Calculated properties

Crystal & Space group & Case & Functional & Remark & Result \\
\hline
BaMg$_2$SeS$_2$ & Immm, #71 & +1.5% uniaxial strain along [001] & PET-OMat-S+D3(BJ) (machine-learned potential) & - & energy relative to the unstrained cell 1.454 meV/atom; uniaxial stress, positive in tension 1.275 GPa \\
VSeBr & P2$_1$/m, #11 & at 4 GPa & DFT-LDA & doubtful: it relaxed to a cell whose proportions differ from the given one's by over 8% & magnetic moment 0.00 μB per atom \\